Calculated properties

Cu (111), bare, reaction Si(nPr)(OMe)3 → C6H15O3Si* + H* (by C-H scission; Si(nPr)(OMe)3 = trimethoxy(propyl)silane), 1.48 nm² supercell | r²SCAN+rVV10 (remark: this method missed its lab check on barriers) | Ea from the adsorbed state: 1.35 eV | ETS − E(separated reactants): 0.07 eV
ZrO₂:Ti (6.25 cat%) in the monoclinic P21/c phase, zero stress, one Zr₃₀Ti₂O₆₄ special quasirandom structure (SQS) | HSE06 (remark: not checked against measurements) | shortest pseudocubic lattice parameter: 5.131 Å | intermediate pseudocubic lattice parameter: 5.174 Å | largest pseudocubic lattice parameter: 5.317 Å
the aqueous cleavage of the Ga-O bond of Ga(OH)2(H2O)-OSn(OH)3 (a cluster model of an oxide of In, Ga, Zn or Sn, such as IGZO or ITO) by acid hydrolysis with H3O⁺, 3 further explicit waters, etchant at 1 mol/L, hydrolysis | PBE0-D3(BJ)/SMD//B3LYP-D4 (remark: this method missed its lab check; the metal has fewer neighbors than in many solids, so may react far more easily than its film; the metal may hold too few waters; ωB97M-V's barriers on metals are below measured ones; forms with a further bridge, which can be much lower, were left out) | Gibbs free energy of activation ΔG‡ at 25 °C for the greatest climb from the reactants or any previously reached minimum: 39.6 kJ/mol | log₁₀(k_TST/s⁻¹) per bond (25 °C, [etchant] = 1 M): 5.8
W (110), bare, reaction [C5H4N]* + MoO2Cl2 → Cl* + [C5H4N]MoO2Cl* at a full inhibitor layer of pyridine (bound by pyridine → C5H4N* + ½ H2; 4.7 per nm²), less one molecule per cell,, 1.48 nm² supercell | r²SCAN+rVV10 (remark: not checked against measurements; from a constrained structure, not a true saddle) | ETS − E(separated reactants): -2.74 eV | Ea from the adsorbed state: 0.08 eV